## orthorhombic CaMg$_2$S$_3$ (calcium magnesium sulfide) [Immm]
GGA-PBEsol results
static dielectric constant: 16.7

## cubic AlTe (aluminum telluride) [Fm-3m], -0.75% uniaxial strain parallel to [001]
SCAN results
mean atomic volume: 24.5 Å³/atom

## Al₄TeSeS₂ [R3m], at 1 GPa
HSE06+D3(BJ) results
computed minimum direct band gap: 2.062 eV

## Ga4AlAs3N2 [C2], at 16 GPa
PET-OMAD-S (machine-learned potential) results
remark: without LO-TO splitting
highest-frequency Γ mode without LO–TO splitting: 720 cm^-1

## CdTl2Cl2 [I4/mmm]
r²SCAN results
m$_h$* (harmonic average over directions): 0.682 m₀

## orthorhombic InAl$_2$N$_3$ (indium aluminum nitride) [Cmc2$_1$]
r²SCAN results
remark: without LO-TO splitting
highest-frequency Γ mode without LO–TO splitting: 724 cm^-1

## YHfPdCu [F-43m]
WC results
density of electronic states g(E) within roughly 0.2 eV on either side of the Fermi level: 0.802 states/eV per atom
avg. Fermi velocity v$_F$: 3.563 10⁵ m/s

## NiAs-type SnCu [P6$_3$/mmc], (10-10) in-plane biaxial strain of -1.2%
PET-OMAD-S (machine-learned potential) results
remark: without LO-TO splitting
highest-frequency Γ mode without LO–TO splitting: 250 cm^-1

## Mg5STe4 [R3m]
HSE06 results
electron effective mass: 0.25 m₀

## trirutile MgBi$_2$O$_6$
PET-OMat-S (machine-learned potential) results
remark: without LO-TO splitting
highest-frequency Γ mode without LO–TO splitting: 620 cm^-1

## trigonal W$_2$S$_3$Te [P3m1], +2% uniaxial strain parallel to [11-20]
r²SCAN+D3(BJ) results
unit cell dimension a: 3.257 Å
unit-cell edge length c: 12.80 Å
mass density: 8.257 g/cm^3
mean nearest-neighbor separation: 2.458 Å
distance from sulfur to the closest atom in its first coordination shell: 2.402 Å
maximum distance from S to its first-shell neighbors: 2.437 Å

## tetragonal V$_3$Te$_2$ (vanadium telluride) [I4/mmm]
SCAN+rVV10 results
density of electronic states g(E) within roughly 0.2 eV on either side of the Fermi level: 0.720 states/eV per atom

## tetragonal Cu$_4$As (copper arsenide) [I4/m]
GGA-PBEsol results
elastic constant C$_{33}$: 184.3 GPa
elastic constant C$_{44}$: 51.76 GPa
Poisson's ratio ν$_H$ in the Hill approximation: 0.377
longitudinal wave velocity of the polycrystalline aggregate: 4.692 km s⁻¹
transverse elastic wave velocity in the polycrystal: 2.084 km s⁻¹
θ$_D$ from elastic constants: 303.3 K

## hexagonal Ba$_2$NiAuAs$_2$ (barium nickel gold arsenide) [P-6m2]
PET-OMat-S (machine-learned potential) results
isotropic shear modulus μ (Hill approximation): 25.28 GPa
Young's modulus (Voigt–Reuss–Hill average): 66.15 GPa
elastic constant C$_{11}$: 102.5 GPa
elastic constant C$_{12}$: 54.69 GPa
elastic constant C$_{13}$: 32.29 GPa
elastic constant C$_{33}$: 83.41 GPa

## tetragonal Ba$_2$Zn$_2$PSbF$_2$ [P4mm]
LDA results
mean atomic volume: 20.8 Å³/atom

## orthorhombic GeSiO$_4$ [Cmmm], [001], [100] shear strain component = +1.5%
r²SCAN results
mean nearest-neighbor separation: 1.802 Å
distance from silicon to the closest atom in its first coordination shell: 1.794 Å
maximum distance from Si to its first-shell neighbors: 1.795 Å